When a loss peak (mostly the O-H stretch of OH bonded to Ta; the higher in wavenumber of 2 such) in the infrared difference spectrum (after less before, reacting groups only, field normal to the surface, 20 cm-1 line width) of the step Ta-O-H* + HfCl4 → Ta-O-HfCl3* + HCl (earlier: TaCl5 binds at O-H and loses Cl as HCl, then H2O replaces the grafted group's Cl with OH, releasing HCl (four times)) on hydroxylated α-cristobalite SiO$_2$(101) (single silanols, 4.9 OH/nm²) (1.6 nm² cell) is calculated with r2SCAN+rVV10 (remark: not checked against measurements; the product may have lower forms), the infrared (IR) absorption intensity lost per simulation cell, as for one line of the same height is 29 km/mol.